r2SCAN+SOC gives Ca2RuIrO6 (C2/m) a net magnetic moment of 0.22 μB/atom.
rVV10 predicts that NiS6F2 (C2/m) (remark: not the ground state) has a net magnetic moment of 0.22 μB/atom.
HISS gives HfMoO$_{4}$ (110) (#141) (3.5 Å film) a net magnetic moment of 0.33 μB/atom.
hybrid DFT (HSE06) predicts that a (101)-oriented film of FePt$_{4}$Pd (about 11 Å thick, with Au for the outermost Pt) has a net magnetic moment of 0.81 μB/atom.
DFT (r2SCAN) gives Cr$_{2}$Rh$_{3}$Zn (110) (#123) (8.5 Å film) a net magnetic moment of 1.03 μB/atom.
DFT (PBEsol) predicts that the (100) face of praseodymium oxytelluride (Pr$_{2}$O$_{2}$Te) (#139) (4.0 Å film) has a net magnetic moment of 0.80 μB/atom.
DFT (PBEsol) gives Ti$_{6}$Al$_{2}$C (111) (#225) (4.7 Å film) a net magnetic moment of 0.64 μB/atom.
DFT (PBEsol) gives the (110) surface of CoCrO4 (Cmcm) (8.9 Å film) a net magnetic moment of 0.11 μB/atom.
DFT (PBEsol) gives Hf2CrRh (P4/mmm) a net magnetic moment of 0.21 μB/atom.
DFT (r2SCAN) predicts that PuPd$_{2}$Si$_{2}$ (#139) (remark: not the ground state) has a net magnetic moment of 1.02 μB/atom.
DFT (PBEsol) predicts that NiAgCu$_{3}$ (#160) has a net magnetic moment of 0.03 μB/atom.
DFT (PBEsol) predicts that Rh$_{3}$NiGa$_{2}$ (#164) has a net magnetic moment of 0.15 μB/atom.
DFT (PBEsol) gives La2Mn2Rh3B4 (Fmmm) a net magnetic moment of 0.27 μB/atom.
DFT (PBEsol) gives a (110)-oriented film of Y$_{2}$RuCo (about 7 Å thick) a net magnetic moment of 0.25 μB/atom.
DFT (r2SCAN) gives the (100) surface of DyAgTe2 (P-421m) (3.5 Å film) a net magnetic moment of 1.23 μB/atom.
DFT (r2SCAN) predicts that MnCo$_{3}$Ga$_{2}$ (#65) has a net magnetic moment of 0.93 μB/atom.
DFT (PBEsol) gives the (001) face of ferrous pseudobrookite (iron dititanate) (20.0 Å film) a net magnetic moment of 0.50 μB/atom.
DFT (PBEsol) predicts that the (001) face of iron monoaluminide (FeAl) (#74) (4.1 Å film) has a net magnetic moment of 0.99 μB/atom.
HISS gives Na6CrFeSi2C2O14 (Pm) (remark: not the ground state) a net magnetic moment of 0.31 μB/atom.
DFT (r2SCAN) gives HfTa$_{5}$Mn$_{6}$ (010) (#65) (19.4 Å film) a net magnetic moment of 0.23 μB/atom.
DFT (PBEsol) predicts that Hf$_{2}$ZrCo$_{3}$ (110) (#123) (8.8 Å film) (remark: doubtful) has a net magnetic moment of 0.05 μB/atom.
DFT (r2SCAN) predicts that a (100) film of ScMnSi (about 8 Å thick (on the ordered crystal's own axes), with Fe for the outermost Mn) has a net magnetic moment of 0.73 μB/atom.
AM05 predicts that SrMn2Ge2 (Fmmm) (remark: doubtful: it relaxed to a cell whose proportions differ from the given one's by over 8%) has a net magnetic moment of 0.84 μB/atom.
DFT (r2SCAN) gives ScFe$_{6}$Ge$_{4}$ (0001) (#166) (19.6 Å film) (remark: not the ground state) a net magnetic moment of 1.44 μB/atom.
WC gives Cu$_{3}$O$_{2}$F$_{2}$ (010) (#14) (6.0 Å film) a net magnetic moment of 0.16 μB/atom.
DFT (PBEsol) predicts that MnIr2Al3 (P4/mmm) has a net magnetic moment of 0.26 μB/atom.
DFT (PBEsol) predicts that MnPd$_{4}$Pt (#12) (remark: not the ground state) has a net magnetic moment of 0.77 μB/atom.
optPBE-vdW predicts that RhPd$_{4}$Ni$_{4}$ (110) (#139) (22.4 Å film) has a net magnetic moment of 0.59 μB/atom.
DFT (r2SCAN) predicts that a (001) film of NiFe2Se4 (about 10 Å thick) (remark: doubtful) has a net magnetic moment of 0.65 μB/atom.
DFT (PBEsol) gives Fe$_{2}$Ir$_{5}$Ni$_{2}$ (001) (#12) (11.1 Å film) (remark: not the ground state) a net magnetic moment of 0.63 μB/atom.
DFT (r2SCAN) predicts that MnFe$_{3}$Co (010) (#65) (9.9 Å film) has a net magnetic moment of 2.67 μB/atom.
DFT (PBEsol) predicts that RhCo$_{3}$Pt (11-20) (#160) (3.9 Å film) has a net magnetic moment of 1.26 μB/atom.